Compound, Symmetry, Method, Remark, top zone-centre optical mode [cm^-1]
ZrHf2Mg2, "I4/mmm, no. 139", DFT-r2SCAN, without LO-TO splitting, 258
NiRh2ScB, "P4/mmm, no. 123", DFT-PBEsol, without LO-TO splitting, 633
SrCaZn2Si2, P-3m1, MACE-MPA-0 (machine-learned potential), without LO-TO splitting, 255
PtTi3, "Pm-3n, no. 223", SevenNet-0 (machine-learned potential), without LO-TO splitting, 214